MgHfGa6 (space group P4/mmm) / r²SCAN / mean Bader basin volume V<sub>Bader</sub> of Mg: 5.9 Å^3 / mean Bader basin volume V<sub>Bader</sub> of Hf: 15.2 Å^3 / mean Bader basin volume V<sub>Bader</sub> of Ga: 19.2 Å^3